Calculated properties

alpha-Al2O3 in R-3c, interstitial O; r2SCAN with HSE06 band edges (remark: further charges may be stable); zero-phonon line for hole capture in charge state -2 4.06 eV; E_rel (h⁺ capture at q = -2) 2.08 eV; mean phonon energy Eph for capture of a hole by the -2 charge state 52 meV; lower bound on the electron–phonon coupling strength (Huang–Rhys S) for hole capture at defect charge -2 39.8; classical energy barrier for hole capture by multiphonon emission at charge -2 0.47 eV; photoluminescence peak energy for radiative recombination of a valence-band hole with the defect in charge state -2 1.98 eV
AgInS2 in R-3m, N on S's site, in the growth that favours it most; r2SCAN with HSE06 band edges; E_form (EF at midgap) 3.58 eV
V₃BaO₈ in P2₁/m, (1 0 1̄)-oriented surface, terminated by O over V, O, 2 O and VO₂; r2SCAN+U; surface energy per unit area 0.51 J m-2
PmPr₂Cs₃S₆ in C2/m, Mn atom occupying a Pm lattice site; r2SCAN+rVV10 with HSE06 band edges; number of unpaired electrons outside 4f shells in charge state +3 3; number of unpaired electrons outside 4f shells in charge state +1 3; number of unpaired electrons outside 4f shells in charge state 0 4; number of unpaired electrons outside 4f shells in charge state -1 5
Ti₅Sr₄Si₄O₂₂ in C2/m, (0 1 0)-oriented surface, terminated by a half layer of Ti₂O₁₂ over Sr₄Ti₃Si₄O₁₀, from the bulk band edges; r2SCAN; valence band maximum below the vacuum level 7.29 eV
AlPS4 in P-42c, F on S's site, in the growth that favours it most; r2SCAN+rVV10 with HSE06 band edges; E_form (EF at midgap) 1.91 eV
ordered Hf₀.₅Ti₀.₅O₂ in I4₁/a, Dy atom occupying a Hf lattice site; r2SCAN with HSE06 band edges; number of unpaired electrons outside 4f shells in charge state +1 0.00; number of unpaired electrons outside 4f shells in charge state 0 1; number of unpaired electrons outside 4f shells in charge state -1 0.00
beta-Ga₂O₃, Li-C pair (Liᵢ–C_O); HSE06; metastable trap level Et − Ev (2+/+) 1.66 eV; metastable trap depth Ec − Et (2+/+) 2.53 eV; metastable trap level Et − Ev (+/0) 3.78 eV; metastable trap depth Ec − Et (+/0) 0.40 eV; metastable trap level Et − Ev (0/−) 2.87 eV; metastable trap depth Ec − Et (0/−) 1.32 eV